First-principles data

## tetragonal HfMoAl₆ (P4/mmm)
r2SCAN results
density: 5.73 g/cm³
energy above competing phases: 18 meV/atom
cohesive energy: 4.57 eV/atom
states at Fermi level: 0.30 per eV per atom

## orthorhombic LiCdVO₄ (Cmcm)
r2SCAN+U results
density: 4.53 g/cm³
energy above competing phases: -10 meV/atom